the reaction Al(N(CH3)2)(Cp)* → Al(N(CH3)2)* + (Cp)* on Al/Co-terminated CoAl(110) by rev-vdW-DF2 → aluminum-carbon distance in the activated complex (bond being broken) 2.82 Å, imaginary frequency of the transition state (magnitude, rigid slab) 133 1/cm, Bader charge on the adsorbate in the transition state (net) 0.08 e, ZPE(TS) − ZPE(reactant state) -0.01 eV
reaction Al(CH3CH(CH2)CH3)I2* → AlI2* + CH3CH(CH2)CH3* on Al-terminated θ-CuAl2(001) by rev-vdW-DF2 → aluminum-carbon distance in the activated complex (bond being broken) 2.52 Å, imaginary frequency of the transition state (magnitude, rigid slab) 59 1/cm, Bader charge on the adsorbate in the transition state (net) -0.69 e, ZPE(TS) − ZPE(reactant state) -0.03 eV
the reaction Al(CH3)ClI* → AlClI* + CH3* on Al-terminated γ-TiAl(110) by rev-vdW-DF2 → aluminum-carbon distance in the activated complex (bond being broken) 2.63 Å, imaginary frequency of the transition state (magnitude, rigid slab) 83 1/cm, Bader charge on the adsorbate in the transition state (net) -1.45 e, ZPE(TS) − ZPE(reactant state) -0.01 eV
reaction Al(C2H5)(Cp)* → Al(Cp)* + C2H5* on Al-terminated RuAl(100) by rev-vdW-DF2 → aluminum-carbon distance in the activated complex (bond being broken) 2.40 Å, imaginary frequency of the transition state (magnitude, rigid slab) 77 1/cm, Bader charge on the adsorbate in the transition state (net) -0.87 e, ZPE(TS) − ZPE(reactant state) 0.01 eV